Simulation summary

In3 Mg1 Pt4 Sr2 in P$\bar{4}$m2, no. 115 by r2SCAN -> worst-axis ρ$_{0λ}$ 24.4 ×10⁻¹⁶ Ω m²
Hf2Cr4Zn3C3 in C2/c by r2SCAN -> worst-axis ρ$_{0λ}$ 47.0 ×10⁻¹⁶ Ω m²
As2 La4 P1 in Cmcm, no. 63 by r2SCAN+rVV10 -> worst-axis ρ$_{0λ}$ 114 ×10⁻¹⁶ Ω m²
Al3 Au1 Si2 Zr3 in P$\bar{6}$2m, no. 189 by r2SCAN -> worst-axis ρ$_{0λ}$ 36.2 ×10⁻¹⁶ Ω m²
Co2 In1 La2 in Cmmm, no. 65 by r2SCAN -> worst-axis ρ$_{0λ}$ 53.6 ×10⁻¹⁶ Ω m²
Al3 Ir2 La1 in C2/m, no. 12 by r2SCAN -> worst-axis ρ$_{0λ}$ 45.6 ×10⁻¹⁶ Ω m²
ordered CaPd$_2$Sn$_{1.5}$Ge$_{0.5}$ in P$\bar{4}$m2, no. 115 by r2SCAN -> worst-axis ρ$_{0λ}$ 33.7 ×10⁻¹⁶ Ω m²
Au1 Nb1 S2 in P$\bar{6}$m2, no. 187 by r2SCAN -> worst-axis ρ$_{0λ}$ 273 ×10⁻¹⁶ Ω m²
Au8 Ca1 Cu4 in I4/mmm, no. 139 by r2SCAN -> worst-axis ρ$_{0λ}$ 17.8 ×10⁻¹⁶ Ω m²
P2 Te1 Y4 in R$\bar{3}$m, no. 166 by r2SCAN+rVV10 -> worst-axis ρ$_{0λ}$ 120 ×10⁻¹⁶ Ω m²
Ni2 Pd6 Zn1 in Fmmm, no. 69 by r2SCAN -> worst-axis ρ$_{0λ}$ 12.3 ×10⁻¹⁶ Ω m², spin polarization of the current 45 %
In2 Mg1 Sr1 Zn1 in I4mm, no. 107 by r2SCAN -> worst-axis ρ$_{0λ}$ 17.2 ×10⁻¹⁶ Ω m²